1. a-SiO2 (4.1 OH/nm²), tetrakis(dimethylamido)titanium adsorbed on a full inhibitor layer of acetic acid (bound by AcOH + OH* → C2H3O2* + H2O; 3.4 per nm²), 1.45 nm² surface unit cell: ωB97M-V//r2SCAN+rVV10 (remark: not checked against measurements; one patch of a glass that a learned potential made; the slab has a lower form) molecular adsorption energy (negative if bound) -0.82 eV
2. bare W(110), tetrakis(tert-butoxo)hafnium adsorbed on a full inhibitor layer of 3-hexyne (bound by hexyne → C6H9* + ½ H2; 3.4 per nm²), less one molecule per cell,, 1.48 nm² cell: optB88-vdW//r2SCAN+rVV10 (remark: not checked against measurements; its electronic state is in doubt) molecular adsorption energy (negative if bound) -1.37 eV
3. β-Si3N4(0001) with 6.0 OH/nm² and 6.0 NH/nm², ethanol adsorbed, 1.50 nm² surface unit cell: HSE06-D3(BJ)//r2SCAN+rVV10 (remark: not checked against measurements; the slab has a lower form) molecular adsorption energy (negative if bound) -0.74 eV
4. clean Ru(0001), bis(ethylcyclopentadienyl)ruthenium adsorbed on a full inhibitor layer of N,N-dimethylaniline (bound by PhNMe2 → C8H10N* + ½ H2; 1.9 per nm²), 1.57 nm² surface unit cell: optB88-vdW//r2SCAN+rVV10 (remark: not checked against measurements) molecular adsorption energy (negative if bound) -0.98 eV